Al diffusion in the Cu bulk was studied in DFT-r2SCAN (remark: this method missed its lab check), where its Al_Cu–V_Cu pair migration barrier equals 0.76 eV.